According to r²SCAN ΔSCF on r²SCAN+rVV10 geometries, a surface Ge atom (bonded to 2 H and 2 Ge; 0.1 Å above the adsorbate-free surface's top heavy atom) beside reacted tBuOH (split into C4H9O (on Si) and H (on Ge)) on Si0.5Ge0.5(100)-(2×1) slab whose dimer atoms each carry one H (at a coverage of 0.82/nm²) (remark: one random arrangement of the alloy; a 3p hole stands in for the 3d one; other products may be lower) has a core-level Ge 3d5/2 binding energy (from the vacuum level of the adsorbate-free surface, calibrated to one measured line) of 34.02 eV, a core-level Ge 3d5/2 binding-energy shift (relative to the substrate's own line) of 0.39 eV, an initial-state part of the Ge 3d5/2 shift (relative to the substrate's own line) of -0.01 eV and a final-state (screening) part of the Ge 3d5/2 shift (relative to the substrate's own line) of 0.40 eV.
At the r²SCAN+rVV10 level, a single Pb adatom on monolayer 1T-PtS2 shows a distance to the nearest S atom (at its lowest site) of 2.75 Å, a height above the clean surface's outermost atom (at its lowest site) of 1.98 Å, a Bader charge (at its lowest site) of 0.88 e and a magnitude of its Hirshfeld spin moment (at its lowest site) of 0.00 μB.
At the GGA-PBEsol level, interstitial In in ZrSiO4 (I41/amd) (in the lowest form on its migration path) (remark: not checked against measurements) shows a relaxation volume (charge +1, Fermi level at the valence band top) of 17.9 Å³ and a relaxation volume (charge +1, Fermi level at the conduction band bottom) of 22.0 Å³.
At the r²SCAN level, an O atom (bonded to 4 In; 2.02 Å from the defect) at interstitial H (charge +1; as a hydroxyl; nearest metals In at 2.4 Å, In at 2.4 Å, In at 2.5 Å, In at 2.7 Å and In at 3.5 Å) in amorphous In2O3 (remark: such values missed their lab check; a learned potential made the glass; the structure isn't a minimum in HSE06) shows a quadrupole coupling C_Q of ¹⁷O of 2.03 MHz and a field-gradient asymmetry η of 0.45.
At the scalar-relativistic CCSD(T) level, a system of two uncharged Ni atoms in free space (lowest-energy electronic solution found, head-on encounter, energy as ECM) (remark: not checked against measurements) shows a distance of closest approach (at 10 eV) of 1.374 Å, a distance of closest approach (at 30 eV) of 1.178 Å, a distance of closest approach (at 100 eV) of 0.946 Å, a distance of closest approach (at 300 eV) of 0.732 Å, a distance of closest approach (at 1000 eV) of 0.526 Å and a distance of closest approach (at 3000 eV) of 0.377 Å.
At the HISS level, an O vacancy with added F near the interface of HfO2 on Si(001) (1.1 Å into the amorphous HfO2 from interface 1, the upper (001) face of Si against HfO2) (remark: one site in one model; not checked against measurements) shows a binding energy (positive if bound) relative to a free F atom (Fermi level at the VBM of Si) of 6.43 eV and a binding energy (positive if bound) relative to a free F atom (Fermi level at mid-gap of Si) of 5.73 eV.
According to HISS, hydrogen at an interstitial site (H_i) in cuprite copper(I) oxide (overall spin moment 0 μB when the defect charge is +1, 1 μB when it is 0, metastable arrangement when it is +1) (remark: this method missed its lab check) has a transition level above valence band (+1/0) of 0.52 eV and a transition level below conduction band (+1/0) of 2.34 eV.
At the CCSD(T)//ωB97X-D3(BJ) level, the gas-phase ion-pair formation e⁻ + W(CO)3(PH3) → W(CO)3⁻ + PH3⁺ + e⁻ (remark: not checked against measurements) shows a thermochemical threshold energy at 0 K of 9.46 eV.
According to ωB97M-V/SMD//B3LYP-D4, the wet-etch step in which aqueous HF2⁻ breaks the Si-N bond of the SiBN cluster model SiF3-NHBH2 (3 additional explicit H₂O, etchant at 1 mol L⁻¹, associative reaction path) (remark: this method missed its lab check; in ωB97M-V/SMD it lies below a neighboring minimum, so is no barrier from that side) has a Gibbs energy of the second transition state relative to the separated reactants (H transfer, 25 °C) of 27.5 kJ/mol and a Gibbs energy of the third transition state relative to the separated reactants (Si-O forms and Si-N breaks, 25 °C) of 17.6 kJ/mol.
According to DD-r²SCAN, the vacancy–aluminum complex (VZn–AlGa) in InGaZnO4 (IGZO) (P2/m) (cation-ordered cell, M = 1 μB at charge -1, M = 0 μB at charge -2) (remark: one charge is never the lowest (negative U)) has a mass-weighted displacement ΔQ between the charge states (-1/-2) of 4.03 amu^½ Å and a largest displacement of an atom between the charge states (-1/-2) of 0.27 Å.
According to LAK on r²SCAN geometries, an O atom (bonded to 2 In, 1 Ga and 1 Zn; 3.59 Å from the defect) at an O vacancy holding one H (charge -1; as H on metal; the missing O was bonded to 3 In and 1 Zn; nearest metals In at 1.6 Å, In at 2.0 Å, Zn at 2.1 Å, In at 2.7 Å and In at 3.4 Å) in amorphous In-Ga-Zn oxide (In:Ga:Zn = 5:1:3) (remark: such values missed their lab check; a learned potential made the glass; it may ionize in a larger cell; metals trap two of the electrons, and in HSE06 such forms are almost never as stable as charge +1) has a quadrupole coupling C_Q of ¹⁷O of 3.61 MHz.
At the HSE06 on r²SCAN+rVV10 geometries level, non-polar orthorhombic (Pbcn) HfO2 with La on 12.5% of the cation sites and compensating vacancies on 3.12% of the O sites, with the dopants filling adjacent cation planes in turn, normal to the polar phase's c axis (stress-free, Hf28La4O62 cell) (remark: not checked against measurements; the polar phase is strongly distorted) shows an energy relative to the polar Pca21 phase of 34.6 meV per formula unit.
According to HSE, tungsten at an interstitial site (W_i) in zinc-blende gallium arsenide (+1 charge state, S = 1/2, near-C3v symmetry) has a net spin on all the As atoms of 0.21 electrons, a net spin on all the Ga atoms of 0.06 electrons and a net spin on all the W atoms of 0.73 electrons.
At the r²SCAN+rVV10 level, titanium at an interstitial site (Ti_i) in ordered Mg0.5Zn0.5Se (P-4m2) (ordered alloy) (remark: the spin is unsure; a lower state may be missing) shows a unpaired electrons (charge +4) of 0.0, a unpaired electrons (charge +3) of 1, a unpaired electrons (charge +2) of 2, a unpaired electrons (charge +1) of 3, a local moment on the Ti atom (charge +3, in its PAW sphere) of 0.88 μB and a local moment on the Ti atom (charge +2, in its PAW sphere) of 1.57 μB.
According to GGA-PBEsol, zirconium atoms randomly occupying ruthenium lattice sites in Ru (ruthenium) (P6_3/mmc) (3.1 defects per 100 lattice sites) has a shortest distance from Zr to the nearest Zr of 2.79 Å, a shortest distance from Zr to the nearest Ru of 2.60 Å and a shortest distance from Ru to the nearest Ru of 2.54 Å.
According to HSE, the tungsten–sulfur complex (WHf–SO) in monoclinic hafnia (charge +1, spin 1/2, on the O site with 4 Hf at a mean 2.20 Å, about C1 symmetry, nucleus: O with 1 W at 1.95 Å and 2 Hf at 2.10 Å, 1.95 Å from the atom with the most spin) has an isotropic ¹⁷O hyperfine coupling a of 0.04 MHz, an axial ¹⁷O hyperfine coupling b (A∥ = a + 2b) of -5.53 MHz, a net spin on the atom (in its Voronoi cell) of 0.035 electrons and a net p spin on the atom (in its PAW sphere) of 0.012 electrons.
At the ωB97M-V/SMD//B3LYP-D4 level, the sixth transition state in the aqueous cleavage of the Si-N bond of Si(NH2)2-NH in the ring Si(NH2)2NH(SiH2NH)3 (a cluster model of silicon nitride) by water (helped by H3PO4) (3 further explicit waters, etchant at 1 mol/L, associative path; at this point: H transfer) shows a Si-N Wiberg bond order (bond to the leaving group) of 0.63, an intrinsic atomic orbital charge on the central Si of 1.74 e and an intrinsic atomic orbital charge on the leaving N of -1.07 e.
At the r²SCAN molecular dynamics level, the recoil ejection of Hf from the surface of uncovered HfN(100) substrate (single recoil event of 10.5 eV, Hf knocked outward at 0° to the surface normal, starting 0.14 Å below the highest atom, 5 Hf-N bonds to the substrate, 0.82 nm² supercell at 0 K) shows a kinetic energy of the Hf along the normal (at 178.86 fs) of 1.14 eV and a kinetic energy of the Hf along the normal (at 226.57 fs) of 0.85 eV.
At the r²SCAN level, the carbon–beryllium complex (CO–BeGa) in monoclinic gallium(III) oxide (defect charge +3, 6-fold Ga site (Ga–O 1.94–2.07 Å) and 4-fold O site (O–Ga 1.87–2.07 Å)) shows a Bader charge of Ga (mean over 2 atoms 3.2 Å from the defect's centre) of 1.98 e, a Bader charge of O (one atom 3.5 Å from the defect's centre) of -1.38 e, a Bader charge of O (one atom 3.6 Å from the defect's centre) of -1.27 e, a Bader charge of Ga (mean over 2 atoms 3.7 Å from the defect's centre) of 1.89 e and a Bader charge of O (one atom 4.0 Å from the defect's centre) of -1.29 e.
According to LAK with a full core hole on r²SCAN geometries, an O atom (neighbours Zn at 1.98 Å (which has 4 O), Zn at 1.99 Å (4 O), Zn at 2.01 Å (4 O), In at 2.18 Å (3 O); 1.54 Å from the defect) at an O vacancy (charge 0; the missing O was bonded to 1 In, 1 Ga and 2 Zn; nearest metals In at 1.6 Å, Ga at 1.9 Å, Zn at 2.1 Å, Zn at 2.1 Å and Zn at 3.5 Å) in a-InGaZnO (In:Ga:Zn = 1:3:6) (spectral broadening 1 eV, measured ZnO peak used as the energy calibration standard) (remark: not checked against measurements; a learned potential made the glass) has a peak cross-section of the O K-edge absorption (1st of 3 peaks) of 1.17 Mb, a peak cross-section of the O K-edge absorption (2nd of 3 peaks) of 0.49 Mb and a peak cross-section of the O K-edge absorption (3rd of 3 peaks) of 0.43 Mb.
At the RPBE level, V_O near the interface of HfO2/SiO2 on Si0.75Ge0.25(001) pseudomorphically strained to Si (0.3 Å into the Si0.75Ge0.25 from interface 1, the upper (001) face of Si0.75Ge0.25 against SiO2, total charge 0, reaction: Si-Si + H2S → Si-SH + H-Si) (remark: one path at one site in one model; an end point may not be fully relaxed; more than one step, with one saddle converged; not checked against measurements) shows an energy of the transition state relative to the neutral site alone and H2S in the gas of 1.42 eV.
At the B2GP-PLYP-D3(BJ)//ωB97X-D3(BJ) level, the gas-phase ion-pair formation e⁻ + SbMe2(tBu) → SbMe2⁻ + tBu⁺ + e⁻ (remark: not checked against measurements) shows a thermochemical threshold energy at 0 K of 8.07 eV.
According to transition-state theory on r²SCAN+rVV10, Ir/Ir(111), single adatom at a B-type step with alternating Ir and Al edge atoms (remark: this method missed its lab check on barriers; the adatom is metastable, as it's lower once it enters or rearranges the surface; the program warned about an electronic state; the added element's arrangement is assumed; the prefactor is assumed, and may be tenfold off) has a rate per path of descending the step by exchange (25 °C) of 2.8e+09 s⁻¹, a rate per path of descending the step by exchange (100 °C) of 1.1e+10 s⁻¹ and a rate per path of descending the step by exchange (250 °C) of 5e+10 s⁻¹.
According to r²SCAN+rVV10, a wurtzite AlN(0001) film sandwiched between two Pd(001) electrodes under short-circuit boundary conditions (monodomain ferroelectric 8 cation layers thick, fcc Pd constrained to its in-plane lattice, abrupt interfaces) (remark: not checked against measurements) has a lower principal strain of the electrode to fit the film (positive if tensile) of -2.6 % and a higher principal strain of the electrode to fit the film (positive if tensile) of -1.6 %.
At the r²SCAN+rVV10 level, the etch step CH3Cl(g) → CH3 (on 1 P) + Cl (on 1 Ga) (CH3Cl breaking its C-Cl bond) on unpassivated GaP(110) surface (1.25 nm² surface cell) shows a Cl-C distance at the transition state (a bond that the reaction breaks) of 2.14 Å and a lower bound on the transition state's imaginary frequency of 429 cm-1.
According to PBEsol on HSE06 geometries, N on C's site next to Si on C's site in 4H-SiC (P63mc) (4H polytype, charge 0, spin 1/2, on the hexagonal site of C and the quasi-cubic site of C, about Cs symmetry, nucleus: Si with 3 C at 1.87 to 1.90 Å and 1 N at 1.88 Å, 2.78 Å from the atom with the most spin) (remark: this charge is never the stable one; the isotropic part lacks core polarization) has an isotropic ²⁹Si hyperfine coupling a of -14.2 MHz and an axial ²⁹Si hyperfine coupling b (A∥ = a + 2b) of -6.13 MHz.
At the r²SCAN level, a Zn atom (bonded to 5 O; 2.93 Å from the defect) at interstitial H (charge +1; as a hydroxyl; nearest metals Zn at 2.4 Å, In at 2.5 Å, In at 2.6 Å, In at 2.7 Å and Zn at 2.8 Å) in indium zinc oxide (amorphous, 2 In per 1 Zn) (remark: not checked against measurements; a learned potential made the glass; without the cell's charged background, about 0.2 eV higher per unit of positive charge; with the core hole its sign may differ) shows an initial-state Zn 1s binding-energy shift (relative to its element's mean in the defect-free film) of -0.10 eV and an initial-state Zn 1s binding-energy shift (relative to the same atom without the defect) of 0.07 eV.
According to HSE, In_Si in free-standing monolayer WSi2N4 (remark: depends on the cell's size; not checked against measurements) has a formation energy when neutral (from solid In and diamond-structure Si) of 4.55 eV.
According to PBEsol on r²SCAN geometries, vacancy-mediated indium diffusion in Mo3Si (trimolybdenum silicide) (Pm-3n) (substituting for Mo, as a complex with a vacant Mo site) (remark: the same calculation in r2SCAN missed its lab check; an upper bound) has an activation energy of diffusion at a fixed vacancy concentration of 1.82 eV.
According to DD-PBE0 on HSE06 geometries, Ir on Ga's site in wurtzite GaN (P63mc) (charge 0, spin 1, about Cs symmetry, nucleus: Ga with 4 N at 1.91 to 1.95 Å, 3.25 Å from the atom with the most spin, mean of 2 alike) (remark: the isotropic part lacks core polarization) has an isotropic ⁶⁹Ga hyperfine coupling a of 18.1 MHz and an axial ⁶⁹Ga hyperfine coupling b (A∥ = a + 2b) of 1.53 MHz.
According to LAK on r²SCAN geometries, an O atom (bonded to 2 In and 2 Ga; 2.96 Å from the defect) at an O vacancy holding one H (charge -1; as H on metal; the missing O was bonded to 2 Ga; nearest metals Ga at 1.4 Å, Ga at 1.7 Å, Ga at 2.6 Å, In at 2.9 Å and In at 3.5 Å) in indium gallium oxide (amorphous, 1 In per 2 Ga) (remark: such values missed their lab check; a learned potential made the glass; metals trap two of the electrons, and in HSE06 such forms are almost never as stable as charge +1; the sign means little, as η is near 1) has a quadrupole coupling C_Q of ¹⁷O of -2.87 MHz.
According to ωB97X-D3(BJ), the transition state of the gas-phase reaction Hf(N(CH3)2)3Cp + cyclo[NHSiH2NHSiH2] → Hf(NHSiH2NHSiH2(cyclo[CHCHCHCHCH]))(N(CH3)2)3 (singlet path; second reactant: a molecular model of a silazane ring of two Si; surface modeled: silicon nitride) (remark: another of the model's groups binds in the highest saddle, which may lie too low) has a magnitude of the imaginary frequency of 73 cm-1, a Hf-Si distance (additional bond between the two reactants) of 2.99 Å, a Hf-Si Mayer bond order (additional bond between the two reactants) of 0.22, a Hf-H distance (additional bond between the two reactants) of 2.32 Å, a Hf-H Mayer bond order (additional bond between the two reactants) of 0.20 and a C-Si distance (additional bond between the two reactants) of 2.67 Å.